Computed values

The etch step Cl2(g) → Cl (on 1 La) + Cl (on 2 La and 1 O) (Cl2 breaking its Cl-Cl bond) on hexagonal La2O3(0001) with no adsorbates (1.20 nm² slab model) was studied in r2SCAN+rVV10 (remark: the molecule's bond ends only stretched, and its full parting wasn't followed; charges from the smooth valence density), where its total Bader charge of the atoms that came from the gas (with the products adsorbed) equals -0.53 e.